Computed values

Q: What does r2SCAN give for the (11-20) surface of La2P2PtRh (P-6m2) (8.3 Å film)?
A: The electron work function is 3.6 eV.

Task: estimate the GW (G0W0 from HSE06) result for BaCaO6Sn2 (Pmn2_1).
Answer: computed widest gap in the density of states around E_F 3.980 eV and computed ε(lowest unoccupied) − ε(highest occupied) 3.980 eV